Calculated properties

compound & symmetry & functional & 400–700 nm absorption cross section per volume of a sphere in water in the small-particle limit [μm²/μm³] & 700–1350 nm absorption cross section per volume of a sphere in water in the small-particle limit [μm²/μm³] \\
\hline
Y5Ge2Bi2 & Cmce & r²SCAN+rVV10 & 14 & 5.4 \\